Simulation summary

At the r2SCAN+rVV10 level, a bilayer of α-In2Se3 (fourfold side down) on α-In2Se3 (fourfold side up) midway between AcBbA BcCaB and AcBbA CaAbC stacking (sites lettered from the bottom, anions in capitals, in an applied vertical field D/ε0, positive upward, atoms held fixed) (remark: not checked against measurements) shows an energy relative to AcBbA BcCaB stacking at -2 V/nm of 19.87 meV per unit cell, an energy relative to AcBbA BcCaB stacking at -1 V/nm of 19.92 meV per unit cell, an energy relative to AcBbA BcCaB stacking at -0.4 V/nm of 19.93 meV per unit cell, an energy relative to AcBbA BcCaB stacking at 0 V/nm of 19.93 meV per unit cell, an energy relative to AcBbA BcCaB stacking at 0.4 V/nm of 19.92 meV per unit cell and an energy relative to AcBbA BcCaB stacking at 1 V/nm of 19.91 meV per unit cell.